Compound & Case & Method & Remark & Result \\
\hline
polar orthorhombic (Pca21) Hf$_{0.5}$Zr$_{0.5}$O$_2$ & Hf$_{16}$Zr$_{16}$O$_{64}$ SQS (one configuration), (101) film strained biaxially by -2%, collective polarization reversal, o-t-o path & DFT (LDA) & not checked against measurements & ½ΔP on switching, c-axis component 61.0 μC cm⁻² \\
magnesium-doped wurtzite ZnS (16.7% of cation sites) & zero stress, one Zn$_{40}$Mg$_8$S$_{48}$ SQS supercell, coherent switching path through the planar layered-hexagonal structure & r²SCAN+rVV10 & - & ½ΔP on switching, c-axis component 62.6 μC cm⁻²; average displacement of the anions with respect to the cations 1.568 Å; path-averaged Z* per anion -1.98 e \\
wurtzite ZnO:Y with 4.17% cation-site substitution and 2.08% of cation sites vacant for charge compensation & zero stress, one Zn$_{45}$Y$_2$O$_{48}$ SQS supercell, coherent switching path through the planar layered-hexagonal structure & DFT (LDA) & includes an atom's hop to another site & ½ΔP on switching, c-axis component 88.1 μC cm⁻² \\
wurtzite ZnO:Ga with 8.33% cation-site substitution and 4.17% of cation sites vacant for charge compensation & zero stress, one Zn$_{42}$Ga$_4$O$_{48}$ SQS supercell, coherent switching path through the planar layered-hexagonal structure & DFT-r2SCAN & - & ½ΔP on switching, c-axis component 83.8 μC cm⁻² \\